Within r²SCAN, MgFe₂S₄ (R3m) is found to have a net moment of 0.00 μB per atom. Within r²SCAN, K₅BiO₄ (Cm) is found to have a net moment of 0.00 μB per atom.